First-principles data

compound; space group; system; functional; remark; result
interstitial O in amorphous InGaZnO4 (cooled at 270 K/ps); -; at a site where it rests at charge 0 as a peroxide ion, with O bonded to Zn at 1.91 Å, Zn at 1.98 Å, and O bonded to Ga at 1.91 Å, Zn at 2.16 Å, Fermi level at the conduction band minimum, against ½O2; HSE06 (relaxed in HSE06); "a learned potential made the glass; not checked against measurements, and a related check on crystals missed; one site in one model"; "E_f (q = 0) 0.59 eV; E_f (q = -1) -0.09 eV; E_f (q = -2) -1.55 eV"
P_Cu defect 4.1 Å below the Cu(111) surface; -; -; rev-vdW-DF2; -; "P z-coordinate relative to the top atoms of the clean slab (positive towards vacuum) -4.16 Å; off-center displacement of P 0.01 Å; P–Cu nearest-neighbour distance 2.54 Å; atoms-in-molecules (AIM) charge of phosphorus -0.43 e; maximum host-atom displacement 0.02 Å"
(101) surface of α-cristobalite SiO2 with 4.9 Q³ silanols/nm²; -; "band of the antisymmetric N-C stretch of CH3 bonded to N (mixed with the rock of CH3 bonded to N; the higher in wavenumber of 2 such; one mode per cell) at the reacting site before the step O-Hf(C5H5)(NMe2)2* → O-HfH(C5H5)(NMe2)* + MeN=CH2 (earlier: HfCp(NMe2)3 binds at O-H and loses NMe2 as HNMe2), computational cell 1.6 nm² in area"; rev-vdW-DF2; -; average bond length for the stretching mode 1.454 Å
amorphous In-Ga-Zn-O (In:Ga:Zn = 3:1:1); -; In atom (bonded to 6 O at 2.06 to 2.51 Å), defect-free, melt-quenched sample 2; r²SCAN with semicore states; "such values missed their lab check, which had only other elements; a learned potential made the glass"; ¹¹⁵In quadrupole coupling C_Q (eQV_zz/h) -292 MHz
ordered Hf0.5Zr0.5O2; Pc, monoclinic; O–O complex (O_i–O_i), polar orthorhombic phase, Hf and Zr in alternate (001) planes, charge +1, spin 1/2, about C1 symmetry, nucleus: O with 1 O at 1.32 Å, 1 Zr at 2.18 Å and 1 Hf at 2.19 Å, part of the defect and with the most spin; DD-PBE0 on HSE06 geometries; this charge is never the stable one; "¹⁷O Fermi contact term -41.7 MHz; ¹⁷O dipolar hyperfine coupling T (A∥ = a_iso + 2T) -91.6 MHz; local spin population from Voronoi analysis 0.504 electrons"
the gas-phase dissociative electron attachment e⁻ + InEt3 → InEt2⁻ + C2H5; -; -; CCSD(T)//ωB97X-D3(BJ); not checked against measurements; 0 K thermochemical threshold energy 1.13 eV
amorphous In-Ga-Zn oxide (In:Ga:Zn = 1:3:6); -; O atom (neighbours Ga at 1.85 Å (which has 4 O), Zn at 1.89 Å (4 O), Zn at 1.94 Å (4 O)), defect-free, quenched sample 3; HSE06 ΔSCF on r²SCAN geometries; "not checked against measurements; a learned potential made the glass"; O 1s core-level shift (CLS) from the mean O binding energy in the pristine film -0.22 eV
reaction 3 CuAl2(s) + Al(CH3)3(g) → Al4C3(s) + 3 CuAl(s) + 9/2 H2(g); -; -; r²SCAN+rVV10//rev-vdW-DF2; this method missed its lab check, putting depositions too far uphill; "ΔEel for the reaction -0.29 eV; reaction free energy at 200 °C with each gas at 1 bar -2.34 eV; reaction free energy at 300 °C with each gas at 1 bar -2.60 eV; reaction free energy at 400 °C with each gas at 1 bar -2.87 eV"
VOF3(s); -; layered crystal, P21/c, 4 formula units in the primitive cell; r²SCAN-D4//rev-vdW-DF2; "the same calculation in rev-vdW-DF2 missed its lab check on differences between like compounds; melting and decomposition are ignored; the volume may be wrong, to judge by measurements"; "log10 vapour pressure (Pa) at -150 °C -10.6; log10 vapour pressure (Pa) at -100 °C -3.1; log10 vapour pressure (Pa) at -50 °C 1.0; log10 vapour pressure (Pa) at 25 °C 4.5; T_sub at a vapor pressure of 1 Torr 243 K"
the gas-phase reaction Zn(acac)2(NH2Me) → Zn(acac)2 + MeNH2; -; acac: acetylacetonato; ωB97M(2)//PBE0-D3(BJ); not checked against measurements; bond dissociation enthalpy at 298 K 46.4 kJ mol⁻¹
α-Zr; P63/mmc, hexagonal; DFT-r2SCAN optimised crystal structure; r²SCAN + spin-orbit coupling; -; "Sharvin conductance per unit area through the (0001) plane 0.587 ×10¹⁵ S/m²; Sharvin conductance per unit area through the (10-10) plane 0.468 ×10¹⁵ S/m²; Sharvin conductance per unit area through the (11-20) plane 0.483 ×10¹⁵ S/m²; Sharvin conductance per unit area through the (10-11) plane 0.507 ×10¹⁵ S/m²"
Si(100)-(2×1), with one H on each dimer atom; -; etch step (*Si)2(*SiH)Si(OH) + H2O(g) + H2O(g) → (*Si)2Si(OH)2 + *SiH2 + H2O(g) (H2O breaking the Si-Si dimer bond, with a second H2O as the proton's relay), 1.18 nm² cell; r²SCAN+rVV10; -; "zero-point correction to the activation barrier from the adsorbed state -0.08 eV; ΔZPE‡ (separated reactants → TS) 0.11 eV; zero-point correction to the joint adsorption energy of both molecules before they react 0.20 eV; ZPE correction to the reaction energy (separated reactants → separated products) 0.01 eV"
the reaction NH3* + F* → NH2* + HF* on Rh(111); -; -; harmonic transition-state theory on r²SCAN+rVV10//rev-vdW-DF2; "the same calculation in rev-vdW-DF2 missed its lab check on barriers; the slab's lower magnetic state isn't used"; log10 of the backward rate constant in site⁻¹ s⁻¹ at 300 °C and unit coverages 9.3
H interstitial in an amorphous In-Ga mixed oxide (In:Ga = 1:1 by moles of metal); -; -; HISS; "a learned potential made the glass; not checked against measurements"; std. dev. over sites of the lowest single-hop barrier for the proton to move to another O, charge +1 0.31 eV
amorphous HfO2 surface with an OH density of 6.7 nm⁻²; -; reaction O-H* + Ru(dmpd)2 → O-Ru(dmpd)* + Hdmpd (Ru(dmpd)2 = bis(2,4-dimethylpentadienyl)ruthenium), 1.19 nm² of surface per supercell; optB88-vdW//r²SCAN+rVV10; "not checked against measurements; one patch of a glass that a learned potential made"; "ΔE, separated reactants → adsorbed products -0.67 eV; E(separated products) − E(separated reactants) 0.16 eV; energy cost of desorbing the volatile by-product 0.83 eV"
the reaction SiCl3N(C(CH3)(NCH3))(CH3)* → Me-amd* + SiCl3* on Ni-terminated δ-Ni2Si(100) (axes b < a < c); -; Me-amd: N,N'-dimethylacetamidinate; harmonic transition-state theory on optB88-vdW//rev-vdW-DF2; "the same calculation in rev-vdW-DF2 missed its lab check on barriers; DFT didn't follow the whole path; further bonds break past the saddle"; "log10 of the backward rate constant in site⁻¹ s⁻¹ at 300 °C and unit coverages -0.8; log10 of the reactive uptake coefficient per gas-surface collision at T = 300 °C 0.0"
tmeda adsorbed on Co/Si-terminated CoSi(100) precovered with 15.4 Si per nm²; -; 1.56 nm² cell, tmeda: tetramethylethylenediamine; optB88-vdW//rev-vdW-DF2; "the same calculation in rev-vdW-DF2 missed its lab check on clean surfaces; the surface itself rearranges; an adsorbed state may be short-lived; the layer is metastable"; adsorption energy (negative values indicate binding) -1.49 eV
AlTi; P4/mmm, tetragonal; cleavage fracture on (111) planes, tetragonal L1_0, initial layer spacing d = 2.31 Å across the cleavage plane, two mixed Ti/Al-terminated surfaces; r2SCAN; r2SCAN probably overstates the clean faces' magnetism; "tensile stress across the cleavage plane when rigidly opened by 0.15 Å 11.9 GPa; tensile stress across the cleavage plane when rigidly opened by 0.3 Å 19.1 GPa; tensile stress across the cleavage plane when rigidly opened by 0.45 Å 22.2 GPa; tensile stress across the cleavage plane when rigidly opened by 0.6 Å 23.7 GPa; tensile stress across the cleavage plane when rigidly opened by 0.65 Å 23.7 GPa; tensile stress across the cleavage plane when rigidly opened by 0.8 Å 22.9 GPa"
C15 ScIr2; Fd-3m; r2SCAN structure; r²SCAN + spin-orbit coupling + Boltzmann transport with a constant relaxation time; "the same calculation in r2SCAN missed its lab check on Hall coefficients for a constant mean free path; the lattice has imaginary phonons at 295 K in one or more functionals; the mean Hall coefficient's sign depends on the scattering that is assumed"; ordinary RH (295 K, B → 0) -15.1 ×10⁻¹⁰ m³/C
Ta; Im-3m, cubic; shear plane (110), shear direction [001], remaining stresses zero; PBEsol; "the same calculation in r2SCAN missed its lab check; in r2SCAN an instability sets in before the peak"; τ_ideal (true shear stress, first peak) 17.4 GPa
β-Si3N4; P63/m; C on Si's site next to P on Si's site, in its lowest form at each charge; DD-r²SCAN; not checked against measurements; "acceptor ionization energy (0/-1) 4.52 eV; ∂(ε(0/-1) − E_VBM)/∂P 12 meV/GPa; pressure coefficient of EC − ε(0/-1) 2 meV/GPa"
Ir(111), with a quarter layer of O in fcc hollows (2×2); -; band of the antisymmetric Ir-O stretch of O bonded to three Ir (8 modes per cell), computational cell 1.0 nm² in area; r²SCAN+rVV10; not checked against measurements; integrated IR absorption intensity per cell, polarised along the surface normal 0.0 km/mol
wurtzite-structure Al0.67Sc0.33N with 16.7% of its cation sites occupied by B; -; (0001) film, εxx = εyy = 0%, single SQS cell (Al24Sc16B8N48); r²SCAN+rVV10; -; "cell volume divided by the number of cation sites 21.72 Å3; axial ratio 1.505; internal parameter u averaged over the cell 0.4084; mean in-plane stress (tensile positive) 0.0 GPa"
suspended 6-cation-layer-thick TiO2 membrane cut parallel to the (112) plane of anatase (I41/amd); -; 1 HF(ads) per side per cell, cell area 29 Å²; r²SCAN on r²SCAN+rVV10 geometries; not checked against measurements; "specific surface energy (mean of both faces, relative to the crystal and free HF at 0 K) 0.10 J/m²; adsorption energy per HF relative to the bare film (negative if favorable) -1.616 eV"
Os-site vacancy at the Os/Si-terminated surface of the CsCl-type OsSi(110) slab; -; unreconstructed; RPBE + transition-state theory with r²SCAN vibrations; "the same calculation in r2SCAN missed its lab check on pure metals' adatoms; this ideal face wouldn't be stable in equilibrium"; base-10 logarithm of the defect diffusion coefficient (cm²/s) parallel to [001] at 300 °C -20.2
Zn-O bond-breaking reaction between HF and Zn(OH)(H2O)2-OSn(OH)3 in water (model cluster for oxides of In, Ga, Zn or Sn, including IGZO and ITO); -; 3 extra explicit H2O, [etchant] = 1 M, incoming ligand coordinates to the metal first; PBE0-D3(BJ)/SMD//B3LYP-D4; "this method missed its lab check; the change with temperature is unreliable; the metal has fewer neighbors than in many solids, so may react far more easily than its film; the metal may hold too few waters; ωB97M-V's barriers on metals are below measured ones; forms with a further bridge, which can be much lower, were left out"; lg(k/s⁻¹) per bond from Eyring theory at 80 °C and c(etchant) = 1 mol/L 6.6
amorphous In-Ga-Zn-O (In:Ga:Zn = 4:2:3); -; O atom (bonded to 4 In at 2.12 to 2.37 Å), defect-free, melt-quenched sample 1; r2SCAN; "such values missed their lab check; a learned potential made the glass"; "nuclear quadrupole coupling constant C_Q of ¹⁷O -1.90 MHz; asymmetry ηQ of the quadrupole coupling tensor 0.61"
bare TiN(100); -; "reaction MoO2Cl2 → MoO2Cl2* (between the inhibitors) at a full inhibitor layer of butylamine (bound by BuNH2 → C4H10N* + ½ H2; 5.6 per nm²), 1.78 nm² cell, gas at 10 Pa"; transition-state theory on r²SCAN+rVV10; "not checked against measurements; from a constrained structure, not a true saddle; the top may be a constrained point on the way into the layer; with estimated vibrations"; "lg(A/s⁻¹) for the forward reaction of the adsorbed reactant, T = 400 °C 12.2; log10(k/s⁻¹) from the adsorbed state at 400 °C 10.2"
amorphous Al2O3 with 7.2 F atoms/nm²; -; N atom (bonded to N and O) of intact adsorbed N2O, areal coverage of 0.90 per square nanometer; r²SCAN+rVV10; "one small patch, and a learned potential made the glass; the surface is metastable, as it has a lower form"; "nitrogen–nitrogen bond length 1.11 Å; r(N-O) 1.20 Å; height above the topmost non-hydrogen atom of the adsorbate-free surface 0.8 Å"
F⁻-induced Si–Ge bond scission in the SiGe model cluster SiH2(OH)-GeH3 in water; -; with 3 extra explicit water molecules and 1 M etchant, via an associative route; LC-ωPBE-D3(BJ)/SMD//B3LYP-D4; "this method missed its lab check; the change with temperature is unreliable; rough, as its top isn't a saddle; ωB97M-V's barriers for Ge and SiGe are far above those from measured etch rates"; lg(k/s⁻¹) per bond from Eyring theory at 80 °C and c(etchant) = 1 mol/L 2.5
monoclinic P21/c HfO2 with Ce replacing 12.5% of the cations, the Ce filling neighbouring cation planes one after another, normal to the polar phase's c axis; -; Hf28Ce4O64 supercell, zero stress; r²SCAN+rVV10; -; "mean Bader net atomic charge on cerium 2.40 e; mean Bader net atomic charge on hafnium 2.72 e; mean Bader net atomic charge on oxygen -1.34 e"
P42/nmc tetragonal ZrO2 containing 6.25% silicon on the metal sites; -; polar-phase (111) in-plane lattice, ε∥ = 0%, this phase in its lowest-energy epitaxial orientation, single quasirandom Zr30Si2O64 supercell; PBEsol; "the same calculation in r2SCAN+rVV10 missed its lab check; functionals disagree widely"; "average clamped static dielectric constant 53.3; static permittivity normal to the film at fixed strain, with its fourfold axis at about 55° to the film's normal 37.8; lowest principal clamped static permittivity ε^S 20.8; intermediate principal component of the static permittivity tensor (clamped) 45.4; highest principal static relative permittivity at constant strain 93.8"